First-principles data

inverse spinel MgGa₂O₄ in Imma, no. 74, neutral Va(O) (next to 3 Ga and 1 Mg), 28-site supercell, all Δμ = 0 relative to the elemental phases
functional: MACE-MPA-0 (machine-learned potential)
E_f: 5.43 eV

TiGeO₄ in P4̄2₁m, no. 113, neutral Oᵢ, 24-site supercell, all Δμ = 0 relative to the elemental phases
functional: LAK
remark: doubtful: it includes the strain energy of another functional's geometry
E_f: 2.40 eV

MgZnO₂ in Pmn2₁, no. 31, neutral Va(Mg), +0.8% equibiaxial strain in (001) ∥ {0001}_hex, supercell size: 32 atoms, pure elemental reservoirs
functional: PBE
E_f: 8.08 eV

CaZnPI in R3m, no. 160, neutral Va(Zn), 28-site supercell, all Δμ = 0 relative to the elemental phases
functional: PBE
E_f: 2.65 eV

InLiO in P4/mmm, no. 123, neutral Inᵢ, 24-site supercell, all Δμ = 0 relative to the elemental phases
functional: PBEsol
E_f: 0.04 eV

ZrTe5, neutral Zr vacancy in a sheet, 36-atom cell, Zr-rich
functional: PBEsol
remark: doubtful: it includes the strain energy of another functional's geometry
E_f: 4.72 eV

Ga₂Al₃PSb₄ in Cm, no. 8, neutral Va(Sb) (next to 1 Al and 3 Ga), 30-site supercell, all Δμ = 0 relative to the elemental phases
functional: LDA
remark: doubtful: it includes the strain energy of another functional's geometry
E_f: 3.40 eV

fcc Ru, neutral Ruᵢ, 27-site supercell, all Δμ = 0 relative to the elemental phases
functional: GFN1-xTB (tight binding)
E_f: 6.66 eV

In₂Ga₂Se₃Te in P1, no. 1, neutral Se(Te), biaxially strained by +1% in the (100) plane (ordered-cell indices), supercell of 32 atoms, chemical potentials of the pure elements
functional: PBE+D3(BJ)
E_f: -0.43 eV

InAl₂N₃ in Cm, no. 8, neutral Va(In) (site 2 of 2), 36-site supercell, all Δμ = 0 relative to the elemental phases
functional: PBEsol
remark: doubtful: it includes the strain energy of another functional's geometry
E_f: 6.24 eV

In₂Ga₂SbAs₃ in R3m, no. 160, neutral Ga(As) (next to 3 Ga and 1 In), 32-site supercell, all Δμ = 0 relative to the elemental phases
functional: PBE
E_f: 1.29 eV

Pt₃Ni₃Sb₂ in P4̄m2, no. 115, neutral Va(Pt) (next to 6 Ni, 2 Pt and 4 Sb), 32-site supercell, all Δμ = 0 relative to the elemental phases
functional: PBEsol
E_f: 0.44 eV